Computed values

At the DFT-PBEsol level, VCo2Pt (space group P4/mmm) shows a formation enthalpy of -0.33 eV atom⁻¹.
According to DFT-PBEsol, AlLu2O7Ta (space group Cmcm) has a formation enthalpy of -3.02 eV atom⁻¹.
At the SevenNet-l3i5 (machine-learned potential) level, B4P3As (space group Amm2) shows a formation enthalpy of -0.31 eV atom⁻¹.
At the PET-OMat-S (machine-learned potential) level, Ti2TaFe (space group I4/mmm) shows a formation enthalpy of -0.13 eV atom⁻¹.
According to PET-OMAD-S (machine-learned potential), Al4IrPt2 (space group C2/m) has a formation enthalpy of -0.67 eV atom⁻¹.
At the hybrid DFT (HSE06) level, HfTaSe3Te (space group P3m1) (remark: doubtful: it includes the strain energy of another functional's geometry) shows a formation enthalpy of -1.06 eV atom⁻¹.
According to r²SCAN+D4, AlB3Ga4P8 (space group Pmm2) (remark: doubtful: it includes the strain energy of another functional's geometry) has a formation enthalpy of -0.33 eV atom⁻¹.
At the vdW-DF-cx level, AlRh2W (space group P4/mmm) (remark: doubtful: it includes the strain energy of another functional's geometry) shows a formation enthalpy of -0.60 eV atom⁻¹.
At the hybrid DFT (HSE06) level, Ag7Al (space group Fm-3m) shows a formation enthalpy of -0.03 eV atom⁻¹.
According to PET-MAD-S 1.6 (machine-learned potential), BiInSe2 (space group C2/m) has a formation enthalpy of -0.49 eV atom⁻¹.
According to rVV10, MoW3S7Te (space group P3m1) has a formation enthalpy of -0.77 eV atom⁻¹.
According to hybrid DFT (HSE06), Be3Cd3SeTe5 (space group P3m1) has a formation enthalpy of -0.49 eV atom⁻¹.
According to hybrid DFT (HSE06), AuCoTi2 (space group P4/mmm) (remark: doubtful: it includes the strain energy of another functional's geometry) has a formation enthalpy of -0.40 eV atom⁻¹.
At the RPA@r²SCAN level, AlRu7 (space group Fm-3m) shows a formation enthalpy of 0.03 eV atom⁻¹.
According to DFT-PBEsol, Au6CdPt (space group I4/mmm) has a formation enthalpy of -0.07 eV atom⁻¹.
At the DFT-PBEsol level, Ca3O8SrV2 (space group Amm2) shows a formation enthalpy of -2.90 eV atom⁻¹.